DFT results

Calculations on dissociative electron attachment to gas-phase RuCl3 yielding RuCl2⁻ + Cl with B2GP-PLYP-D3(BJ)//ωB97X-D3(BJ) (remark: not checked against measurements) yield a thermodynamic threshold (T = 0 K) of -0.26 eV.
Calculations on the gas-phase reaction e + ZnS → Zn⁺ + S + 2e with CCSD(T)//ωB97X-D3(BJ) (remark: not checked against measurements) yield a thermodynamic threshold (T = 0 K) of 10.79 eV.
Calculations on the gas-phase ion-pair formation e⁻ + Ir(CO)(CNMe) → Ir(CO)⁺ + CNMe⁻ (as loosely held pieces) + e⁻ (CNMe: methyl isocyanide) with CCSD(T)//ωB97X-D3(BJ) (remark: not checked against measurements) yield a thermodynamic threshold (T = 0 K) of 11.12 eV.
With B2GP-PLYP-D3(BJ)//ωB97X-D3(BJ), we obtain for the gas-phase dissociative ionization e⁻ + W(C6H6)2 → W(C6H6) + C6H6⁺ + 2 e⁻ (remark: not checked against measurements; a ground state's spin is unsure) a thermodynamic threshold (T = 0 K) of 13.63 eV.
With B2GP-PLYP-D3(BJ)//ωB97X-D3(BJ), we obtain for the gas-phase dissociative electron attachment e⁻ + Si(CH2SiMe3)F3 → Si(CH2SiMe3)F2⁻ + F (remark: not checked against measurements) a thermodynamic threshold (T = 0 K) of 5.35 eV.
With CCSD(T)//ωB97X-D3(BJ), we obtain for the electron-induced dipolar dissociation of gaseous TeO2Br into O⁻ and TeOBr⁺ (remark: not checked against measurements) a thermodynamic threshold (T = 0 K) of 9.94 eV.
With ωB97M-V//ωB97X-D3(BJ), we obtain for the gas-phase dissociative ionization e⁻ + SiH3(NHtBu) → SiH2(NHtBu)⁺ + H + 2 e⁻ (remark: not checked against measurements) a thermodynamic threshold (T = 0 K) of 9.95 eV.
Calculations on the gas-phase dissociative ionization e⁻ + NiCl2(SMe2) → NiCl2 + Me2S⁺ + 2 e⁻ with PBE0-D3(BJ)//ωB97X-D3(BJ) (remark: not checked against measurements) yield a thermodynamic threshold (T = 0 K) of 9.60 eV.
With ωB97M-V//ωB97X-D3(BJ), we obtain for CoCl2⁺ formation from gas-phase CoHCl2 (e⁻ + CoHCl2 → CoCl2⁺ + H + 2e⁻) (remark: not checked against measurements) a thermodynamic threshold (T = 0 K) of 11.91 eV.
With B2GP-PLYP-D3(BJ)//ωB97X-D3(BJ), we obtain for the gas-phase dissociative ionization e⁻ + nPr → C3H6 + H⁺ + 2 e⁻ (parent molecule: propyl radical) (remark: not checked against measurements) a thermodynamic threshold (T = 0 K) of 14.95 eV.
With r²SCAN-D4//ωB97X-D3(BJ), we obtain for the gas-phase dissociative ionization e⁻ + Fe(CO)3(CNMe) → Fe(CO)2(CNMe)⁺ + CO + 2 e⁻ (CNMe: methyl isocyanide) (remark: not checked against measurements; a ground state's spin is unsure) a thermodynamic threshold (T = 0 K) of 8.51 eV.
With PBE0-D3(BJ)//ωB97X-D3(BJ), we obtain for the EI fragmentation Ir(PF3)4 + e⁻ → [PF3]⁺ + Ir(PF3)3 + 2e⁻ (gas phase) (remark: not checked against measurements) a thermodynamic threshold (T = 0 K) of 13.06 eV.